DFT results

Compound, Symmetry, System, Method, Remark, Result
TiSi2, Cmcm, "In migration by the vacancy mechanism, on Si's site, paired with a vacancy of Si, axes a < c < b, rich limits set by the pure elements or spontaneous vacancies, ignoring other compounds", RPBE on r²SCAN geometries, the same calculation in r2SCAN missed its lab check; diffusion in real samples may be far faster, activation energy of diffusion with equilibrium vacancies (Ti-rich) 0.57 eV; activation energy of diffusion with equilibrium vacancies (Si-rich) 1.26 eV
ZrN (zirconium nitride), Fm-3m, "calcium diffusing by the vacancy mechanism, Zr-site species + V_Zr pair, chemical-potential range cut off by elemental precipitation or spontaneous vacancies, stability against other compounds not imposed", RPBE on r²SCAN geometries, the same calculation in r2SCAN missed its lab check; diffusion in real samples may be far faster, activation energy of diffusion with equilibrium vacancies (Zr-rich) 6.09 eV; activation energy of diffusion with equilibrium vacancies (N-rich) 4.12 eV
AuAl2, Fm-3m, "Hf migration by the vacancy mechanism, on Al's site, paired with a vacancy of Al, rich limits set by the pure elements or spontaneous vacancies, ignoring other compounds", DFT (r2SCAN), this method missed its lab check; diffusion in real samples may be far faster, activation energy of diffusion with equilibrium vacancies (Au-rich) 2.16 eV; activation energy of diffusion with equilibrium vacancies (Al-rich) 2.89 eV
NiSi (nickel monosilicide), Pnma, "potassium diffusing by the vacancy mechanism, Si-substitutional, in a pair with V_Si, axes chosen so that c > a > b, rich limits at Δμ_i = 0 or zero vacancy formation energy, whichever is reached first, without other compounds", DFT (r2SCAN), this method missed its lab check; an upper bound; diffusion in real samples may be far faster, activation energy of diffusion with equilibrium vacancies (Ni-rich) 0.88 eV; activation energy of diffusion with equilibrium vacancies (Si-rich) 1.83 eV
Ru2Al3, I4/mmm, "potassium diffusing by the vacancy mechanism, Ru-site species + V_Ru pair, chemical-potential range cut off by elemental precipitation or spontaneous vacancies, stability against other compounds not imposed", PBEsol on r²SCAN geometries, the same calculation in r2SCAN missed its lab check; may not be converged with the cell's size; diffusion in real samples may be far faster, activation energy of diffusion with equilibrium vacancies (Ru-rich) 4.70 eV; activation energy of diffusion with equilibrium vacancies (Al-rich) 3.02 eV
HfB2 (hafnium diboride), P6/mmm, "iron diffusing by the vacancy mechanism, Hf-site species + V_Hf pair, chemical-potential range cut off by elemental precipitation or spontaneous vacancies, stability against other compounds not imposed", PBEsol on r²SCAN geometries, the same calculation in r2SCAN missed its lab check; may not be converged with the cell's size; an upper bound; diffusion in real samples may be far faster, activation energy of diffusion with equilibrium vacancies (Hf-rich) 10.25 eV; activation energy of diffusion with equilibrium vacancies (B-rich) 7.02 eV
Ni3Si (trinickel silicide), Pm-3m, "titanium diffusing by the vacancy mechanism, Ni-site species + V_Ni pair, chemical-potential range cut off by elemental precipitation or spontaneous vacancies, stability against other compounds not imposed", optB86b-vdW on r²SCAN geometries, the same calculation in r2SCAN missed its lab check; an upper bound; diffusion in real samples may be far faster, activation energy of diffusion with equilibrium vacancies (Ni-rich) 2.41 eV; activation energy of diffusion with equilibrium vacancies (Si-rich) 1.81 eV
IrSi (iridium monosilicide), Pnma, "bismuth diffusing by the vacancy mechanism, Si-substitutional, in a pair with V_Si, axes chosen so that c > a > b, rich limits at Δμ_i = 0 or zero vacancy formation energy, whichever is reached first, without other compounds", PBEsol on r²SCAN geometries, the same calculation in r2SCAN missed its lab check; an upper bound; diffusion in real samples may be far faster, activation energy of diffusion with equilibrium vacancies (Ir-rich) 3.09 eV; activation energy of diffusion with equilibrium vacancies (Si-rich) 4.55 eV
TiB2, P6/mmm, "Bi migration by the vacancy mechanism, on Ti's site, paired with a vacancy of Ti, rich limits set by the pure elements or spontaneous vacancies, ignoring other compounds", RPBE on r²SCAN geometries, the same calculation in r2SCAN missed its lab check; may not be converged with the cell's size; an upper bound; diffusion in real samples may be far faster, activation energy of diffusion with equilibrium vacancies (Ti-rich) 9.57 eV; activation energy of diffusion with equilibrium vacancies (B-rich) 6.47 eV
TaN (tantalum nitride), P-62m, "potassium diffusing by the vacancy mechanism, Ta-site species + V_Ta pair, chemical-potential range cut off by elemental precipitation or spontaneous vacancies, stability against other compounds not imposed", PBEsol on r²SCAN geometries, the same calculation in r2SCAN missed its lab check; may not be converged with the cell's size; diffusion in real samples may be far faster, activation energy of diffusion with equilibrium vacancies (Ta-rich) 7.43 eV; activation energy of diffusion with equilibrium vacancies (N-rich) 4.74 eV
Mo3Al, Pm-3n, "yttrium diffusing by the vacancy mechanism, Mo-site species + V_Mo pair, chemical-potential range cut off by elemental precipitation or spontaneous vacancies, stability against other compounds not imposed", DFT (r2SCAN), this method missed its lab check; diffusion in real samples may be far faster, activation energy of diffusion with equilibrium vacancies (Mo-rich) 6.31 eV; activation energy of diffusion with equilibrium vacancies (Al-rich) 5.97 eV
RuAl (ruthenium aluminide), Pm-3m, "scandium diffusing by the vacancy mechanism, Sc_Ru + V_Ru start, lowest-energy pair with Sc on the Al site, rich limits from the elemental phases or spontaneous vacancy formation, competing phases ignored", optB86b-vdW on r²SCAN geometries, the same calculation in r2SCAN missed its lab check; an upper bound; diffusion in real samples may be far faster, activation energy of diffusion with equilibrium vacancies (Ru-rich) 3.71 eV; activation energy of diffusion with equilibrium vacancies (Al-rich) 2.45 eV
Mo3Si (trimolybdenum silicide), Pm-3n, "molybdenum vacancy diffusion, self-diffusion, chemical potentials bounded by the elemental phases or spontaneous vacancy formation, competing compounds not considered", RPBE on r²SCAN geometries, the same calculation in r2SCAN missed its lab check; an upper bound; diffusion in real samples may be far faster, activation energy of diffusion with equilibrium vacancies (Mo-rich) 5.00 eV; activation energy of diffusion with equilibrium vacancies (Si-rich) 4.60 eV
HfC (hafnium carbide), Fm-3m, "niobium diffusing by the vacancy mechanism, Hf-site species + V_Hf pair, chemical-potential range cut off by elemental precipitation or spontaneous vacancies, stability against other compounds not imposed", DFT (r2SCAN), this method missed its lab check; diffusion in real samples may be far faster, activation energy of diffusion with equilibrium vacancies (Hf-rich) 14.25 eV; activation energy of diffusion with equilibrium vacancies (C-rich) 12.81 eV
Al (aluminum), Fm-3m, "aluminum vacancy diffusion, self-diffusion", DFT (r2SCAN), -, activation energy of diffusion with equilibrium vacancies 1.51 eV
TiC, Fm-3m, "Bi migration by the vacancy mechanism, on C's site, paired with a vacancy of C, rich limits set by the pure elements or spontaneous vacancies, ignoring other compounds", DFT (r2SCAN), this method missed its lab check; diffusion in real samples may be far faster, activation energy of diffusion with equilibrium vacancies (Ti-rich) 3.02 eV; activation energy of diffusion with equilibrium vacancies (C-rich) 3.82 eV
RhSi (rhodium silicide), Pnma, "nickel diffusing by the vacancy mechanism, Si-substitutional, in a pair with V_Si, axes chosen so that c > a > b, rich limits at Δμ_i = 0 or zero vacancy formation energy, whichever is reached first, without other compounds", DFT (r2SCAN), this method missed its lab check; diffusion in real samples may be far faster, activation energy of diffusion with equilibrium vacancies (Rh-rich) 1.74 eV; activation energy of diffusion with equilibrium vacancies (Si-rich) 3.43 eV
Ta (tantalum), Im-3m, "iridium diffusing by the vacancy mechanism, substitutional on the Ta site, paired with V_Ta", optB86b-vdW on r²SCAN geometries, the same calculation in r2SCAN missed its lab check on differences between solutes, activation energy of diffusion with equilibrium vacancies 4.86 eV; activation energy of diffusion at a fixed vacancy concentration 1.67 eV
NiAl (nickel monoaluminide), Pm-3m, "iridium diffusing by the vacancy mechanism, Ni-site species + V_Ni pair, chemical-potential range cut off by elemental precipitation or spontaneous vacancies, stability against other compounds not imposed", RPBE on r²SCAN geometries, the same calculation in r2SCAN missed its lab check; diffusion in real samples may be far faster, activation energy of diffusion with equilibrium vacancies (Ni-rich) 4.12 eV; activation energy of diffusion with equilibrium vacancies (Al-rich) 3.08 eV
TiSi (titanium monosilicide), Pnma, "copper diffusing by the vacancy mechanism, on the Si site, paired with a V_Si, axes b < c < a, rich limits from the pure elements or spontaneous vacancy formation, competing phases ignored", optB86b-vdW on r²SCAN geometries, the same calculation in r2SCAN missed its lab check; an upper bound; diffusion in real samples may be far faster, activation energy of diffusion with equilibrium vacancies (Ti-rich) 4.06 eV; activation energy of diffusion with equilibrium vacancies (Si-rich) 5.60 eV
Ti5Si3 (pentatitanium trisilicide), P63/mcm, "rhodium diffusing by the vacancy mechanism, Ti-site species + V_Ti pair, chemical-potential range cut off by elemental precipitation or spontaneous vacancies, stability against other compounds not imposed", RPBE on r²SCAN geometries, the same calculation in r2SCAN missed its lab check; diffusion in real samples may be far faster, activation energy of diffusion with equilibrium vacancies (Ti-rich) 4.99 eV; activation energy of diffusion with equilibrium vacancies (Si-rich) 3.79 eV
Ti2AlC, P63/mmc, "zinc diffusing by the vacancy mechanism, substitutional on the Al site, paired with V_Al", DFT (r2SCAN), this method missed its lab check; diffusion in real samples may be far faster, activation energy of diffusion with equilibrium vacancies (against bulk Al) 3.86 eV
ZrC (zirconium carbide), Fm-3m, "germanium diffusing by the vacancy mechanism, Zr-site species + V_Zr pair, chemical-potential range cut off by elemental precipitation or spontaneous vacancies, stability against other compounds not imposed", PBEsol on r²SCAN geometries, the same calculation in r2SCAN missed its lab check; a lower path may be missing; diffusion in real samples may be far faster, activation energy of diffusion with equilibrium vacancies (Zr-rich) 9.30 eV; activation energy of diffusion with equilibrium vacancies (C-rich) 8.33 eV
RuTi, Pm-3m, "silicon diffusing by the vacancy mechanism, Ru-site species + V_Ru pair, chemical-potential range cut off by elemental precipitation or spontaneous vacancies, stability against other compounds not imposed", RPBE on r²SCAN geometries, the same calculation in r2SCAN missed its lab check; a structure wasn't relaxed in its final electronic state; an upper bound; diffusion in real samples may be far faster, activation energy of diffusion with equilibrium vacancies (Ru-rich) 6.05 eV; activation energy of diffusion with equilibrium vacancies (Ti-rich) 4.57 eV
TiN (titanium nitride), Fm-3m, "antimony diffusing by the vacancy mechanism, Ti-site species + V_Ti pair, chemical-potential range cut off by elemental precipitation or spontaneous vacancies, stability against other compounds not imposed", RPBE on r²SCAN geometries, the same calculation in r2SCAN missed its lab check; diffusion in real samples may be far faster, activation energy of diffusion with equilibrium vacancies (Ti-rich) 4.81 eV; activation energy of diffusion with equilibrium vacancies (N-rich) 3.04 eV
Os (osmium), P63/mmc, "rhodium diffusing by the vacancy mechanism, substitutional on the Os site, paired with V_Os", PBEsol on r²SCAN geometries, the same calculation in r2SCAN missed its lab check on differences between solutes, activation energy of diffusion with equilibrium vacancies 6.55 eV; activation energy of diffusion at a fixed vacancy concentration 3.07 eV
TiTaN2, I41/amd, "iron diffusing by the vacancy mechanism, atomically ordered alloy, impurity substituting for nitrogen and paired with a vacant nitrogen site", DFT (r2SCAN), this method missed its lab check; diffusion in real samples may be far faster, activation energy of diffusion with equilibrium vacancies (against N2) 4.14 eV
V2AlC (vanadium aluminum carbide), P63/mmc, "tin diffusing by the vacancy mechanism, substitutional on the Al site, paired with V_Al", optB86b-vdW on r²SCAN geometries, the same calculation in r2SCAN missed its lab check; diffusion in real samples may be far faster, activation energy of diffusion with equilibrium vacancies (against bulk Al) 3.30 eV
Hf (hafnium), P63/mmc, "titanium diffusing by the vacancy mechanism, substitutional on the Hf site, paired with V_Hf", PBEsol on r²SCAN geometries, the same calculation in r2SCAN missed its lab check on differences between solutes, activation energy of diffusion with equilibrium vacancies 3.33 eV; activation energy of diffusion at a fixed vacancy concentration 0.98 eV
NbSi2 (niobium disilicide), P6222, "cobalt diffusing by the vacancy mechanism, Si-site species + V_Si pair, chemical-potential range cut off by elemental precipitation or spontaneous vacancies, stability against other compounds not imposed", RPBE on r²SCAN geometries, the same calculation in r2SCAN missed its lab check; diffusion in real samples may be far faster, activation energy of diffusion with equilibrium vacancies (Nb-rich) 2.02 eV; activation energy of diffusion with equilibrium vacancies (Si-rich) 2.81 eV